First-principles data

| crystal | space group | theory | result |
|---|---|---|---|
| Pd12AlBi3 | P4/mmm | DFT (r2SCAN) | mean net atomic charge of Pd from Bader analysis -0.31 e; mean net atomic charge of Al from Bader analysis 1.67 e; mean net atomic charge of Bi from Bader analysis 0.67 e |
| AgPd2F6 | C2/m | DFT (r2SCAN) | mean net atomic charge of Ag from Bader analysis 1.20 e; mean net atomic charge of Pd from Bader analysis 1.20 e; mean net atomic charge of F from Bader analysis -0.60 e |
| La6RhAu3 | P21/c | DFT (r2SCAN) | mean net atomic charge of La from Bader analysis 1.25 e; mean net atomic charge of Rh from Bader analysis -1.92 e; mean net atomic charge of Au from Bader analysis -1.86 e |
| AgCu3S2 | Ibam | DFT (r2SCAN) | mean net atomic charge of Ag from Bader analysis 0.40 e; mean net atomic charge of Cu from Bader analysis 0.40 e; mean net atomic charge of S from Bader analysis -0.81 e |
| Ac2SnI2 | R-3m | r²SCAN+rVV10 | mean net atomic charge of Ac from Bader analysis 1.78 e; mean net atomic charge of Sn from Bader analysis -2.06 e; mean net atomic charge of I from Bader analysis -0.75 e |
| CuAl | Pm-3m | DFT (r2SCAN) | mean net atomic charge of Cu from Bader analysis -1.54 e; mean net atomic charge of Al from Bader analysis 1.54 e |
| SrLaAuTe3 | P21/m | r²SCAN+rVV10 | mean net atomic charge of Sr from Bader analysis 1.49 e; mean net atomic charge of La from Bader analysis 1.73 e; mean net atomic charge of Au from Bader analysis -0.34 e; mean net atomic charge of Te from Bader analysis -0.96 e |
| Y5GeSe5 | C2/m | r²SCAN+rVV10 | mean net atomic charge of Y from Bader analysis 1.83 e; mean net atomic charge of Ge from Bader analysis -2.12 e; mean net atomic charge of Se from Bader analysis -1.41 e |
| Sr3Ge3Si | C2/m | DFT (r2SCAN) | mean net atomic charge of Sr from Bader analysis 1.31 e; mean net atomic charge of Ge from Bader analysis -1.13 e; mean net atomic charge of Si from Bader analysis -0.54 e |
| LaCu2Ga | R-3m | DFT (r2SCAN) | mean net atomic charge of La from Bader analysis 1.41 e; mean net atomic charge of Cu from Bader analysis -0.53 e; mean net atomic charge of Ga from Bader analysis -0.34 e |
| Pd2In2Bi | P4/mbm | DFT (r2SCAN) | mean net atomic charge of Pd from Bader analysis -0.62 e; mean net atomic charge of In from Bader analysis 0.54 e; mean net atomic charge of Bi from Bader analysis 0.15 e |
| C26H20CoN10S2 | C2/m | r²SCAN+rVV10 | mean net atomic charge of Co from Bader analysis 1.41 e; mean net atomic charge of C from Bader analysis 0.38 e; mean net atomic charge of N from Bader analysis -1.36 e; mean net atomic charge of H from Bader analysis 0.10 e; mean net atomic charge of S from Bader analysis 0.14 e |
| BaSrIn4 | Imm2 | DFT (r2SCAN) | mean net atomic charge of Ba from Bader analysis 1.15 e; mean net atomic charge of Sr from Bader analysis 1.34 e; mean net atomic charge of In from Bader analysis -0.62 e |
| BaPtIn3 | I4mm | DFT (r2SCAN) | mean net atomic charge of Ba from Bader analysis 1.28 e; mean net atomic charge of Pt from Bader analysis -1.34 e; mean net atomic charge of In from Bader analysis 0.02 e |
| CdZn2Te3 | Cc | r²SCAN+rVV10 | mean net atomic charge of Cd from Bader analysis 0.59 e; mean net atomic charge of Zn from Bader analysis 0.60 e; mean net atomic charge of Te from Bader analysis -0.60 e |
| Ti4Cr2Si5 | Ibam | DFT (r2SCAN) | mean net atomic charge of Ti from Bader analysis 1.23 e; mean net atomic charge of Cr from Bader analysis 0.41 e; mean net atomic charge of Si from Bader analysis -1.15 e |
| Zr8In | I4/mmm | DFT (r2SCAN) | mean net atomic charge of Zr from Bader analysis 0.20 e; mean net atomic charge of In from Bader analysis -1.48 e |
| Ge2OF4 | Cc | r²SCAN+rVV10 | mean net atomic charge of Ge from Bader analysis 2.08 e; mean net atomic charge of O from Bader analysis -1.24 e; mean net atomic charge of F from Bader analysis -0.73 e |
| LaZrGa | P4/nmm | DFT (r2SCAN) | mean net atomic charge of La from Bader analysis 1.12 e; mean net atomic charge of Zr from Bader analysis 0.75 e; mean net atomic charge of Ga from Bader analysis -1.86 e |
| InGa2Ge | R-3m | DFT (r2SCAN) | mean net atomic charge of In from Bader analysis 0.27 e; mean net atomic charge of Ga from Bader analysis 0.09 e; mean net atomic charge of Ge from Bader analysis -0.45 e |
| Cs2KTl3Cl6 | C2/m | r²SCAN+rVV10 | mean net atomic charge of Cs from Bader analysis 0.85 e; mean net atomic charge of K from Bader analysis 0.86 e; mean net atomic charge of Tl from Bader analysis 0.71 e; mean net atomic charge of Cl from Bader analysis -0.78 e |
| C10H2Cl4F3NO2 | P-1 | r²SCAN+rVV10 | mean net atomic charge of C from Bader analysis 0.60 e; mean net atomic charge of H from Bader analysis 0.13 e; mean net atomic charge of O from Bader analysis -1.19 e; mean net atomic charge of N from Bader analysis -1.27 e; mean net atomic charge of Cl from Bader analysis -0.14 e; mean net atomic charge of F from Bader analysis -0.68 e |
| LaAu4Al8Si | I4/mmm | DFT (r2SCAN) | mean net atomic charge of La from Bader analysis 1.52 e; mean net atomic charge of Au from Bader analysis -3.51 e; mean net atomic charge of Al from Bader analysis 1.81 e; mean net atomic charge of Si from Bader analysis -1.95 e |
| Cs2BaTlSb2 | Pmc21 | r²SCAN+rVV10 | mean net atomic charge of Cs from Bader analysis 0.65 e; mean net atomic charge of Ba from Bader analysis 1.30 e; mean net atomic charge of Tl from Bader analysis -0.05 e; mean net atomic charge of Sb from Bader analysis -1.28 e |
| Sc3InCN | P-3m1 | DFT (r2SCAN) | mean net atomic charge of Sc from Bader analysis 1.68 e; mean net atomic charge of In from Bader analysis -0.98 e; mean net atomic charge of C from Bader analysis -2.08 e; mean net atomic charge of N from Bader analysis -1.97 e |
| TaRuSi | P-62m | DFT (r2SCAN) | mean net atomic charge of Ta from Bader analysis 1.35 e; mean net atomic charge of Ru from Bader analysis -0.94 e; mean net atomic charge of Si from Bader analysis -0.41 e |
| ScHfIr4Si2 | Amm2 | DFT (r2SCAN) | mean net atomic charge of Sc from Bader analysis 1.66 e; mean net atomic charge of Hf from Bader analysis 1.85 e; mean net atomic charge of Ir from Bader analysis -1.33 e; mean net atomic charge of Si from Bader analysis 0.91 e |
| TeO3 | Pnma | DFT (r2SCAN) | mean net atomic charge of Te from Bader analysis 3.58 e; mean net atomic charge of O from Bader analysis -1.19 e |
| Ca3CrN3 | P63/m | DFT (r2SCAN) | mean net atomic charge of Ca from Bader analysis 1.41 e; mean net atomic charge of Cr from Bader analysis 1.05 e; mean net atomic charge of N from Bader analysis -1.67 e |
| Ca2PtCu3Sn4 | P-4m2 | DFT (r2SCAN) | mean net atomic charge of Ca from Bader analysis 1.44 e; mean net atomic charge of Pt from Bader analysis -1.28 e; mean net atomic charge of Cu from Bader analysis -0.41 e; mean net atomic charge of Sn from Bader analysis -0.09 e |
| Mg8Pt2Ga | C2/m | DFT (r2SCAN) | mean net atomic charge of Mg from Bader analysis 1.47 e; mean net atomic charge of Pt from Bader analysis -4.29 e; mean net atomic charge of Ga from Bader analysis -3.18 e |
| Pd4Ag3Zn2 | C2/m | DFT (r2SCAN) | mean net atomic charge of Pd from Bader analysis -0.28 e; mean net atomic charge of Ag from Bader analysis 0.04 e; mean net atomic charge of Zn from Bader analysis 0.50 e |